DFT results

Crystal  Symmetry  experiment  Method  Remark  Result
Rb3RhH6  Fm-3m  -  r2SCAN  -  shear modulus (Hill average) 15.54 GPa; Young's modulus (Hill average) 38.73 GPa; elastic constant C11 52.60 GPa; elastic constant C12 11.85 GPa; elastic constant C44 12.95 GPa
HgAs$_2$  Pna2$_1$  -  PBEsol  -  shear modulus (Hill average) 20.20 GPa; Young's modulus (Hill average) 53.24 GPa; Poisson's ratio (Hill average) 0.318; longitudinal speed of sound in a polycrystal 3.255 km/s; transverse speed of sound in a polycrystal 1.681 km/s
Zr$_2$PdSi$_2$  P4/mbm  -  SevenNet-l3i5 (machine-learned potential)  -  shear modulus (Hill average) 62.97 GPa; Young's modulus (Hill average) 164.1 GPa; elastic constant C11 195.8 GPa; elastic constant C12 108.6 GPa; elastic constant C13 109.0 GPa; elastic constant C33 206.4 GPa
seifertite (SiO$_2$)  -  SiO2 (amorphous): shear modulus = 31.1 GPa, Poisson's ratio = 0.17 (glass), transverse speed of sound = 3.76 km/s, Debye temperature = 494 K (from elastic constants, calculated from average sound velocity); SiO2 (amorphous, vitreous silica): Young's modulus = 72 GPa; SiO2 (quartz, P3121): longitudinal speed of sound = 5900 m/s  PET-OMAD-S (machine-learned potential)  -  shear modulus (Hill average) 216.7 GPa; Young's modulus (Hill average) 524.8 GPa; Poisson's ratio (Hill average) 0.211; longitudinal speed of sound in a polycrystal 11.72 km/s; transverse speed of sound in a polycrystal 7.094 km/s; elastic Debye temperature 1181 K
FeCoGa  P63/mmc  -  MACE-MPA-0 (machine-learned potential)  -  shear modulus (Hill average) 53.85 GPa; Young's modulus (Hill average) 146.3 GPa; elastic constant C11 309.7 GPa; elastic constant C12 158.6 GPa; elastic constant C13 79.71 GPa; elastic constant C33 302.8 GPa
CoNiCuAl$_2$  P3m1  -  EAM (force field)  -  shear modulus (Hill average) 20.98 GPa; Young's modulus (Hill average) 58.97 GPa; elastic constant C11 131.5 GPa; elastic constant C12 104.9 GPa; elastic constant C13 71.47 GPa; elastic constant C33 175.6 GPa
Ba$_2$SrCaS$_4$  P-1  -  PET-OMat-S+D3(BJ) (machine-learned potential)  -  shear modulus (Hill average) 29.69 GPa; Young's modulus (Hill average) 74.27 GPa; highest zone-centre vibration of the computed cell 272.1 cm⁻¹; energy relative to the P2/m order 23.19 meV/atom; Poisson's ratio (Hill average) 0.251; longitudinal speed of sound in a polycrystal 4.824 km/s
MgBe$_2$Zn$_2$S$_5$  R3m  -  SevenNet-l3i5 (machine-learned potential)  -  shear modulus (Hill average) 30.30 GPa; Young's modulus (Hill average) 80.31 GPa; elastic constant C11 121.5 GPa; elastic constant C12 54.09 GPa; elastic constant C13 46.39 GPa; elastic constant C33 154.5 GPa
Mg$_5$CoNi$_2$O$_8$  P4/mmm  -  MACE-MPA-0 (machine-learned potential)  not the ground state  shear modulus (Hill average) 88.93 GPa; Young's modulus (Hill average) 220.8 GPa; elastic constant C11 237.9 GPa; elastic constant C12 95.54 GPa; elastic constant C13 93.83 GPa; elastic constant C33 240.1 GPa
Mg$_2$FePtO$_6$  R-3  -  SevenNet-0 (machine-learned potential)  -  shear modulus (Hill average) 60.24 GPa; Young's modulus (Hill average) 158.0 GPa; elastic constant C11 253.0 GPa; elastic constant C12 112.3 GPa; elastic constant C13 95.92 GPa; elastic constant C33 171.4 GPa
PtCo$_2$PdNi$_4$  P-4m2  -  SevenNet-l3i5 (machine-learned potential)  -  shear modulus (Hill average) 78.43 GPa; Young's modulus (Hill average) 208.7 GPa; elastic constant C11 268.5 GPa; elastic constant C12 187.4 GPa; elastic constant C13 165.1 GPa; elastic constant C33 277.9 GPa
ordered CdS$_{0.4}$Te$_{0.6}$  R-3m  -  PET-OMAD-S (machine-learned potential)  -  shear modulus (Hill average) 23.92 GPa; Young's modulus (Hill average) 63.56 GPa; elastic constant C11 88.46 GPa; elastic constant C12 44.93 GPa; elastic constant C13 49.86 GPa; elastic constant C33 91.23 GPa